Computed values

Crystal  Symmetry  Functional  Mean density of states in a window of roughly ±0.2 eV centred on E<sub>F</sub> [states/eV per atom]  Average electron speed at the Fermi level [10⁵ m/s]
La2InGa  Fm-3m  WC  0.635  3.564